DFT results

Task: estimate the r2SCAN+rVV10 result for a surface Ru atom (bonded to 9 Ru, and to Cl and W of the adsorbate; 1.1 Å below the adsorbate-free surface's top heavy atom) beside reacted WCl6 (split into Cl4W (on O and Ru) and 2 × Cl (on Ru)) on Ru(0001) surface with a 1/4 ML p(2×2) oxygen adlayer in hcp hollow sites (coverage 0.99 per nm²) (remark: other products may be lower).
Answer: shortest bond length Ru-Ru 2.65 Å, longest bond length Ru-Ru 2.75 Å, bond length Ru-Cl (to the adsorbate) 2.41 Å and bond length Ru-W (to the adsorbate) 2.84 Å